Computed values

An O atom (bonded to 2 In and 1 Zn; to 2 In and 2 Zn without the defect; 2.88 Å from the defect) at an O vacancy with one H 2.9 Å away (charge -1; as H on metal; the missing O was bonded to 1 In and 3 Zn; the metals nearest to the vacant site are Zn at 1.5 Å, Zn at 1.6 Å, Zn at 1.9 Å, In at 2.7 Å and In at 2.9 Å) in amorphous In-Zn oxide (In:Zn = 1:2) was studied in DFT (r2SCAN) (remark: not checked against measurements; a learned potential made the glass; metals trap two of the electrons, and in HSE06 such forms are almost never as stable as charge +1; without the cell's charged background, about 0.2 eV higher per unit of positive charge; with the core hole its sign may differ), where its initial-state O 1s core-level binding energy shift relative to the O average in the defect-free film equals -0.30 eV and its defect-induced initial-state shift in the O 1s binding energy of the same atom equals 0.15 eV.
Within DFT (r2SCAN), an O atom (bonded to 1 In, 1 Ga and 2 Zn; 3.44 Å from the defect) at an O vacancy holding one H (charge -1; as H on metal; the missing O was bonded to 1 Ga and 2 Zn; nearest metals Zn at 1.2 Å, Zn at 1.8 Å, Ga at 1.9 Å, Zn at 3.3 Å and Ga at 3.8 Å) in amorphous InGaZnO4 of low density (5.53 g/cm³) (remark: not checked against measurements; a learned potential made the glass; it may ionize in a larger cell; metals trap two of the electrons, and in HSE06 such forms are almost never as stable as charge +1; without the cell's charged background, about 0.2 eV higher per unit of positive charge; with the core hole its sign may differ) is found to have an initial-state O 1s core-level binding energy shift relative to the O average in the defect-free film of 0.29 eV and a defect-induced initial-state shift in the O 1s binding energy of the same atom of -0.12 eV.
Within DFT (r2SCAN), an O atom (bonded to 2 In and 1 Ga; 3.15 Å from the defect) at interstitial H (charge -1; as H on metal; nearest metals Zn at 1.7 Å, In at 1.8 Å, In at 2.6 Å, In at 3.3 Å and Ga at 3.7 Å) in a-InGaZnO (In:Ga:Zn = 3:2:1) (remark: not checked against measurements; a learned potential made the glass; usually not the lowest form at this charge; without the cell's charged background, about 0.2 eV higher per unit of positive charge; with the core hole its sign may differ) is found to have an initial-state O 1s core-level binding energy shift relative to the O average in the defect-free film of 0.19 eV and a defect-induced initial-state shift in the O 1s binding energy of the same atom of -0.20 eV.
An O atom (neighbours Zn at 1.91 Å (which has 2 O), Zn at 2.00 Å (4 O), Zn at 2.09 Å (4 O), In at 2.24 Å (6 O); 2.84 Å from the defect) at an O vacancy (charge 0; the missing O was bonded to 1 In and 3 Zn; nearest metals Zn at 1.3 Å, Zn at 1.5 Å, Zn at 2.1 Å, In at 2.6 Å and In at 3.4 Å) in amorphous indium zinc oxide with an atomic In:Zn ratio of 1:5 was studied in DFT (r2SCAN) (remark: not checked against measurements; a learned potential made the glass; includes a lasting rearrangement of the glass; with the core hole its sign may differ), where its initial-state O 1s core-level binding energy shift relative to the O average in the defect-free film equals 0.33 eV and its defect-induced initial-state shift in the O 1s binding energy of the same atom equals 0.39 eV.
An O atom (bonded to 3 Ga; 2.88 Å from the defect) at an O vacancy (charge +2; the missing O was bonded to 3 Ga; nearest metals Ga at 1.9 Å, Ga at 1.9 Å, Ga at 2.0 Å, Ga at 3.1 Å and Ga at 3.2 Å) in non-crystalline Ga2O3 was studied in DFT (r2SCAN) (remark: not checked against measurements; a learned potential made the glass; without the cell's charged background, about 0.2 eV higher per unit of positive charge; with the core hole its sign may differ), where its initial-state O 1s core-level binding energy shift relative to the O average in the defect-free film equals -0.18 eV and its defect-induced initial-state shift in the O 1s binding energy of the same atom equals 0.23 eV.
Within DFT (r2SCAN), an O atom (bonded to 4 Zn; 3.04 Å from the defect) at interstitial H (charge -1; as H on metal; nearest metals Zn at 1.7 Å, Zn at 1.7 Å, Ga at 2.9 Å, Zn at 3.2 Å and Zn at 3.2 Å) in amorphous gallium zinc oxide with an atomic Ga:Zn ratio of 1:5 (remark: not checked against measurements; a learned potential made the glass; usually not the lowest form at this charge; without the cell's charged background, about 0.2 eV higher per unit of positive charge; with the core hole its sign may differ) is found to have an initial-state O 1s core-level binding energy shift relative to the O average in the defect-free film of -0.05 eV and a defect-induced initial-state shift in the O 1s binding energy of the same atom of -0.18 eV.
Within DFT (r2SCAN), an O atom (bonded to 2 In, 1 Ga and 1 Zn; 2.89 Å from the defect) at an O vacancy holding one H (charge -1; as H on metal; the missing O was bonded to 3 In and 1 Zn; nearest metals In at 1.8 Å, In at 2.1 Å, Zn at 2.2 Å, In at 2.3 Å and Ga at 3.2 Å) in amorphous In-Ga-Zn oxide (In:Ga:Zn = 2:1:1) (remark: not checked against measurements; a learned potential made the glass; it may ionize in a larger cell; metals trap two of the electrons, and in HSE06 such forms are almost never as stable as charge +1; without the cell's charged background, about 0.2 eV higher per unit of positive charge; with the core hole its sign may differ) is found to have an initial-state O 1s core-level binding energy shift relative to the O average in the defect-free film of -0.20 eV and a defect-induced initial-state shift in the O 1s binding energy of the same atom of -0.03 eV.
An O atom (neighbours Ga at 1.86 Å (which has 5 O), In at 2.07 Å (4 O), In at 2.16 Å (5 O); 2.78 Å from the defect) at an O vacancy (charge 0; the missing O was bonded to 3 In and 1 Ga; nearest metals Ga at 1.6 Å, In at 2.1 Å, In at 2.3 Å, In at 2.6 Å and In at 3.2 Å) in amorphous In-Ga oxide (In:Ga = 1:1) was studied in DFT (r2SCAN) (remark: not checked against measurements; a learned potential made the glass; with the core hole its sign may differ), where its initial-state O 1s core-level binding energy shift relative to the O average in the defect-free film equals -0.07 eV and its defect-induced initial-state shift in the O 1s binding energy of the same atom equals 0.20 eV.
An O atom (bonded to 2 In and 1 Ga; 3.80 Å from the defect) at interstitial H (charge -1; as a hydroxyl; nearest metals Ga at 2.5 Å, In at 2.6 Å, In at 2.7 Å, Ga at 2.8 Å and In at 3.5 Å) in amorphous indium gallium oxide with an atomic In:Ga ratio of 2:1 was studied in DFT (r2SCAN) (remark: not checked against measurements; a learned potential made the glass; it may ionize in a larger cell; metals trap two of the electrons, and in HSE06 such forms are almost never as stable as charge +1; without the cell's charged background, about 0.2 eV higher per unit of positive charge; with the core hole its sign may differ), where its initial-state O 1s core-level binding energy shift relative to the O average in the defect-free film equals -0.10 eV and its defect-induced initial-state shift in the O 1s binding energy of the same atom equals 0.15 eV.
Within DFT (r2SCAN), an O atom (bonded to 1 Ga and 3 Zn; 3.15 Å from the defect) (the higher in shift of 2 such) at an O vacancy (charge 0; the missing O was bonded to 1 Ga and 3 Zn; nearest metals Zn at 1.4 Å, Zn at 1.8 Å, Zn at 1.8 Å, Ga at 3.2 Å and Zn at 3.2 Å) in amorphous gallium zinc oxide with an atomic Ga:Zn ratio of 1:2 (remark: not checked against measurements; a learned potential made the glass; includes a lasting rearrangement of the glass; with the core hole its sign may differ) is found to have an initial-state O 1s core-level binding energy shift relative to the O average in the defect-free film of 0.17 eV and a defect-induced initial-state shift in the O 1s binding energy of the same atom of 0.13 eV.
Within DFT (r2SCAN), an O atom (bonded to 1 In, 2 Ga and 1 Zn; to 1 In and 2 Ga without the defect; 2.52 Å from the defect) at an O vacancy holding two H (charge 0; as two H on metals; the missing O was bonded to 3 Ga and 1 Zn; nearest metals Ga at 1.7 Å, Ga at 2.0 Å, Ga at 2.4 Å, Zn at 2.7 Å and Ga at 3.5 Å) in amorphous In-Ga-Zn oxide (In:Ga:Zn = 1:4:1) (remark: not checked against measurements; a learned potential made the glass; with the core hole its sign may differ) is found to have an initial-state O 1s core-level binding energy shift relative to the O average in the defect-free film of -0.51 eV and a defect-induced initial-state shift in the O 1s binding energy of the same atom of -0.16 eV.
Within DFT (r2SCAN), an O atom (bonded to 2 Ga and 1 Zn; 2.77 Å from the defect) at an O vacancy holding one H (charge +1; as H on metal; the missing O was bonded to 2 Ga and 1 Zn; nearest metals Ga at 1.7 Å, Zn at 2.0 Å, Ga at 2.5 Å, Ga at 2.8 Å and Ga at 3.2 Å) in amorphous gallium zinc oxide with an atomic Ga:Zn ratio of 5:1 (remark: not checked against measurements; a learned potential made the glass; without the cell's charged background, about 0.2 eV higher per unit of positive charge; with the core hole its sign may differ) is found to have an initial-state O 1s core-level binding energy shift relative to the O average in the defect-free film of 0.32 eV and a defect-induced initial-state shift in the O 1s binding energy of the same atom of 0.26 eV.
An O atom (bonded to 4 In; to 3 In without the defect; 3.73 Å from the defect) at an O vacancy with one H 3.7 Å away (charge -1; as H on metal; the missing O was bonded to 2 In and 1 Ga; the metals nearest to the vacant site are In at 2.0 Å, In at 2.0 Å, In at 3.4 Å, In at 3.4 Å and In at 3.5 Å) in amorphous indium gallium oxide with an atomic In:Ga ratio of 3:1 was studied in DFT (r2SCAN) (remark: not checked against measurements; a learned potential made the glass; metals trap two of the electrons, and in HSE06 such forms are almost never as stable as charge +1; without the cell's charged background, about 0.2 eV higher per unit of positive charge; with the core hole its sign may differ), where its initial-state O 1s core-level binding energy shift relative to the O average in the defect-free film equals -0.28 eV and its defect-induced initial-state shift in the O 1s binding energy of the same atom equals 0.21 eV.
An O atom (bonded to 4 In; 3.24 Å from the defect) at interstitial H (charge -1; as a hydroxyl; nearest metals In at 2.5 Å, In at 2.5 Å, In at 2.7 Å, Zn at 2.8 Å and In at 2.9 Å) in amorphous indium zinc oxide with an atomic In:Zn ratio of 1:1 was studied in DFT (r2SCAN) (remark: not checked against measurements; a learned potential made the glass; it may ionize in a larger cell; metals trap two of the electrons, and in HSE06 such forms are almost never as stable as charge +1; without the cell's charged background, about 0.2 eV higher per unit of positive charge; with the core hole its sign may differ), where its initial-state O 1s core-level binding energy shift relative to the O average in the defect-free film equals 0.08 eV and its defect-induced initial-state shift in the O 1s binding energy of the same atom equals -0.05 eV.
Within DFT (r2SCAN), an O atom (bonded to 1 In and 3 Zn; to 2 In and 2 Zn without the defect; 2.36 Å from the defect) at an O vacancy holding one H (charge -1; as H on metal; the missing O was bonded to 4 Zn; nearest metals Zn at 1.8 Å, Zn at 1.9 Å, Zn at 2.1 Å, Zn at 2.1 Å and Ga at 3.5 Å) in a-InGaZnO (In:Ga:Zn = 5:1:6) (remark: not checked against measurements; a learned potential made the glass; it may ionize in a larger cell; metals trap two of the electrons, and in HSE06 such forms are almost never as stable as charge +1; without the cell's charged background, about 0.2 eV higher per unit of positive charge; with the core hole its sign may differ) is found to have an initial-state O 1s core-level binding energy shift relative to the O average in the defect-free film of 0.04 eV and a defect-induced initial-state shift in the O 1s binding energy of the same atom of 0.17 eV.
An O atom (bonded to 4 In; 4.00 Å from the defect) at interstitial H (charge -1; as a hydroxyl; nearest metals In at 2.5 Å, In at 2.7 Å, In at 2.9 Å, In at 2.9 Å and In at 3.1 Å) in non-crystalline In2O3 was studied in DFT (r2SCAN) (remark: not checked against measurements; a learned potential made the glass; the structure isn't a minimum in HSE06; it may ionize in a larger cell; metals trap two of the electrons, and in HSE06 such forms are almost never as stable as charge +1; without the cell's charged background, about 0.2 eV higher per unit of positive charge; with the core hole its sign may differ), where its initial-state O 1s core-level binding energy shift relative to the O average in the defect-free film equals 0.31 eV and its defect-induced initial-state shift in the O 1s binding energy of the same atom equals 0.08 eV.
An O atom (bonded to 1 Ga and 3 Zn; 3.45 Å from the defect) at interstitial H (charge -1; as a hydroxyl; nearest metals Zn at 2.5 Å, Ga at 2.7 Å, Zn at 2.7 Å, In at 2.9 Å and In at 2.9 Å) in a-InGaZnO (In:Ga:Zn = 2:1:3) was studied in DFT (r2SCAN) (remark: not checked against measurements; a learned potential made the glass; it may ionize in a larger cell; metals trap two of the electrons, and in HSE06 such forms are almost never as stable as charge +1; includes a lasting rearrangement of the glass; without the cell's charged background, about 0.2 eV higher per unit of positive charge; with the core hole its sign may differ), where its initial-state O 1s core-level binding energy shift relative to the O average in the defect-free film equals 0.50 eV and its defect-induced initial-state shift in the O 1s binding energy of the same atom equals -0.01 eV.
Within DFT (r2SCAN), an O atom (bonded to 1 In and 3 Zn; 3.12 Å from the defect) at an O vacancy with one H 3.2 Å away (charge -1; as H on metal; the missing O was bonded to 4 Zn; the metals nearest to the vacant site are Zn at 1.5 Å, Zn at 1.6 Å, Zn at 2.0 Å, Zn at 2.7 Å and Zn at 3.2 Å) in amorphous In-Zn oxide (In:Zn = 1:3) (remark: not checked against measurements; a learned potential made the glass; it may ionize in a larger cell; metals trap two of the electrons, and in HSE06 such forms are almost never as stable as charge +1; without the cell's charged background, about 0.2 eV higher per unit of positive charge; with the core hole its sign may differ) is found to have an initial-state O 1s core-level binding energy shift relative to the O average in the defect-free film of 0.15 eV and a defect-induced initial-state shift in the O 1s binding energy of the same atom of -0.02 eV.
Within DFT (r2SCAN), an O atom (bonded to 2 In and 1 Ga; 3.31 Å from the defect) at an O vacancy with one H 2.3 Å away (charge -1; as H on metal; the missing O was bonded to 3 In; the metals nearest to the vacant site are In at 1.5 Å, In at 1.9 Å, In at 2.3 Å, In at 3.1 Å and In at 3.5 Å) in a-InGaZnO (In:Ga:Zn = 10:1:1) (remark: not checked against measurements; a learned potential made the glass; it may ionize in a larger cell; metals trap two of the electrons, and in HSE06 such forms are almost never as stable as charge +1; without the cell's charged background, about 0.2 eV higher per unit of positive charge; with the core hole its sign may differ) is found to have an initial-state O 1s core-level binding energy shift relative to the O average in the defect-free film of -0.24 eV and a defect-induced initial-state shift in the O 1s binding energy of the same atom of -0.14 eV.
Within DFT (r2SCAN), an O atom (bonded to 3 Ga; 3.10 Å from the defect) at an O vacancy (charge +2; the missing O was bonded to 1 In and 2 Ga; nearest metals Ga at 2.1 Å, Ga at 2.4 Å, Ga at 2.8 Å, In at 3.2 Å and Ga at 3.4 Å) in amorphous indium gallium oxide with an atomic In:Ga ratio of 1:2 (remark: not checked against measurements; a learned potential made the glass; includes a lasting rearrangement of the glass; without the cell's charged background, about 0.2 eV higher per unit of positive charge; with the core hole its sign may differ) is found to have an initial-state O 1s core-level binding energy shift relative to the O average in the defect-free film of 0.18 eV and a defect-induced initial-state shift in the O 1s binding energy of the same atom of 0.15 eV.
Within DFT (r2SCAN), an O atom (bonded to 2 In, 1 Ga and 1 Zn; 3.56 Å from the defect) at interstitial H (charge +1; as a hydroxyl; nearest metals Ga at 2.4 Å, Ga at 2.5 Å, Ga at 2.6 Å, In at 2.8 Å and Zn at 2.8 Å) in a-InGaZnO (In:Ga:Zn = 2:3:1) (remark: not checked against measurements; a learned potential made the glass; without the cell's charged background, about 0.2 eV higher per unit of positive charge; with the core hole its sign may differ) is found to have an initial-state O 1s core-level binding energy shift relative to the O average in the defect-free film of -0.20 eV and a defect-induced initial-state shift in the O 1s binding energy of the same atom of -0.03 eV.
An O atom (bonded to 3 In; to 4 In without the defect; 2.33 Å from the defect) at an O vacancy (charge +2; the missing O was bonded to 4 In; nearest metals In at 2.2 Å, In at 2.2 Å, In at 2.4 Å, In at 2.4 Å and In at 3.0 Å) in amorphous In-Zn oxide (In:Zn = 5:1) was studied in DFT (r2SCAN) (remark: not checked against measurements; a learned potential made the glass; without the cell's charged background, about 0.2 eV higher per unit of positive charge; with the core hole its sign may differ), where its initial-state O 1s core-level binding energy shift relative to the O average in the defect-free film equals -0.01 eV and its defect-induced initial-state shift in the O 1s binding energy of the same atom equals 0.26 eV.
Within DFT (r2SCAN), an O atom (bonded to 3 In; to 3 In and 1 Ga without the defect; 3.56 Å from the defect) at interstitial H (charge -1; as a hydroxyl; nearest metals In at 2.3 Å, Zn at 2.5 Å, In at 2.5 Å, In at 2.7 Å and Zn at 3.0 Å) in a-InGaZnO (In:Ga:Zn = 5:1:3) (remark: not checked against measurements; a learned potential made the glass; metals trap two of the electrons, and in HSE06 such forms are almost never as stable as charge +1; includes a lasting rearrangement of the glass; without the cell's charged background, about 0.2 eV higher per unit of positive charge; with the core hole its sign may differ) is found to have an initial-state O 1s core-level binding energy shift relative to the O average in the defect-free film of -0.21 eV and a defect-induced initial-state shift in the O 1s binding energy of the same atom of -0.13 eV.
An O atom (bonded to 3 In and 1 Zn; 3.63 Å from the defect) at interstitial H (charge +1; as a hydroxyl; nearest metals Zn at 2.5 Å, In at 2.5 Å, In at 2.8 Å, In at 2.9 Å and Ga at 2.9 Å) in a-InGaZnO (In:Ga:Zn = 3:1:2) was studied in DFT (r2SCAN) (remark: not checked against measurements; a learned potential made the glass; without the cell's charged background, about 0.2 eV higher per unit of positive charge; with the core hole its sign may differ), where its initial-state O 1s core-level binding energy shift relative to the O average in the defect-free film equals 0.20 eV and its defect-induced initial-state shift in the O 1s binding energy of the same atom equals 0.34 eV.
An O atom (bonded to 2 Ga and 1 Zn; 3.70 Å from the defect) at interstitial H (charge +1; as a hydroxyl; nearest metals Ga at 2.4 Å, Ga at 2.5 Å, Zn at 2.6 Å, Zn at 2.7 Å and Ga at 2.9 Å) in a-InGaZnO (In:Ga:Zn = 1:3:6) was studied in DFT (r2SCAN) (remark: not checked against measurements; a learned potential made the glass; without the cell's charged background, about 0.2 eV higher per unit of positive charge; with the core hole its sign may differ), where its initial-state O 1s core-level binding energy shift relative to the O average in the defect-free film equals 0.11 eV and its defect-induced initial-state shift in the O 1s binding energy of the same atom equals 0.23 eV.
An O atom (bonded to 1 In and 3 Zn; 3.92 Å from the defect) at interstitial H (charge +1; as a hydroxyl; nearest metals In at 2.7 Å, Zn at 2.7 Å, Zn at 2.8 Å, In at 2.8 Å and In at 2.9 Å) in a-InGaZnO (In:Ga:Zn = 4:1:1) was studied in DFT (r2SCAN) (remark: not checked against measurements; a learned potential made the glass; without the cell's charged background, about 0.2 eV higher per unit of positive charge; with the core hole its sign may differ), where its initial-state O 1s core-level binding energy shift relative to the O average in the defect-free film equals 0.12 eV and its defect-induced initial-state shift in the O 1s binding energy of the same atom equals 0.23 eV.
An O atom (bonded to 4 In; 3.43 Å from the defect) at interstitial H (charge -1; as a hydroxyl; nearest metals In at 2.6 Å, Zn at 2.8 Å, In at 2.8 Å, In at 2.9 Å and In at 3.0 Å) in a-InGaZnO (In:Ga:Zn = 3:1:1) was studied in DFT (r2SCAN) (remark: not checked against measurements; a learned potential made the glass; it may ionize in a larger cell; metals trap two of the electrons, and in HSE06 such forms are almost never as stable as charge +1; includes a lasting rearrangement of the glass; without the cell's charged background, about 0.2 eV higher per unit of positive charge; with the core hole its sign may differ), where its initial-state O 1s core-level binding energy shift relative to the O average in the defect-free film equals -0.09 eV and its defect-induced initial-state shift in the O 1s binding energy of the same atom equals -0.12 eV.
Within DFT (r2SCAN), an O atom (bonded to 2 Ga and 2 Zn; 3.47 Å from the defect) at interstitial H (charge -1; as H on metal; nearest metals Zn at 1.7 Å, Zn at 1.7 Å, Ga at 3.1 Å, Ga at 3.2 Å and Ga at 3.4 Å) in amorphous gallium zinc oxide with an atomic Ga:Zn ratio of 1:1 (remark: not checked against measurements; a learned potential made the glass; usually not the lowest form at this charge; without the cell's charged background, about 0.2 eV higher per unit of positive charge; with the core hole its sign may differ) is found to have an initial-state O 1s core-level binding energy shift relative to the O average in the defect-free film of -0.37 eV and a defect-induced initial-state shift in the O 1s binding energy of the same atom of -0.20 eV.